Computed values

Compound	Symmetry	System	Functional	Remark	Result
GeSi5N8	Pm, monoclinic	neutral Ar(i), calculated in a cell of 28 atoms	LAK	-	calculated widest gap in the density of states around E_F 4.994 eV; calculated highest occupied to lowest unoccupied eigenvalue gap 4.994 eV
La3SiI5(001) surface	P-1, triclinic	9.1 Å thick film	HSE06	-	calculated direct gap E_g,dir 1.046 eV
Sb4Te5Se	Cm	-	PBEsol	-	min. internuclear distance 2.783 Å
CeFeSi	-	(100) slab, film thickness ~8 Å, plane indexed on the ordered lattice	PBEsol	doubtful: the average over energy may be far from the value at the Fermi level itself, and can even change the other way	average DOS within approximately ±0.2 eV of the Fermi level 1.258 states/eV per atom